Crystal; System; Functional; Remark; C_Q(¹⁷O) [MHz]; EFG tensor asymmetry
a-InGaZnO4 model prepared by cooling at 3 K/ps; "O atom (bonded to 1 In, 1 Ga and 2 Zn; 2.98 Å from the defect) at interstitial H (charge -1; as a hydroxyl; nearest metals Zn at 2.5 Å, Zn at 2.6 Å, Ga at 2.7 Å, Zn at 2.8 Å and Ga at 3.2 Å)"; r2SCAN; "such values missed their lab check; a learned potential made the glass; metals trap two of the electrons, and in HSE06 such forms are almost never as stable as charge +1; includes a lasting rearrangement of the glass"; -2.87; 0.42